With LAK on r²SCAN geometries, we obtain for an H atom (of a hydroxyl; nearest O at 0.975 and 2.48 Å; its O has Ga at 1.93 Å (which has 4 O), In at 2.35 Å (6 O)) at interstitial H (charge +1; as a hydroxyl; nearest metals Ga at 2.4 Å, In at 2.6 Å, In at 2.8 Å, Zn at 2.9 Å and Ga at 3.1 Å) in amorphous InGaZnO₄ generated with a cooling rate of 270 K/ps (remark: such values missed their lab check, which had only other elements; a learned potential made the glass) a ²H quadrupole coupling C_Q (eQV_zz/h) of 0.274 MHz and an asymmetry η_Q of the quadrupole coupling tensor of 0.02.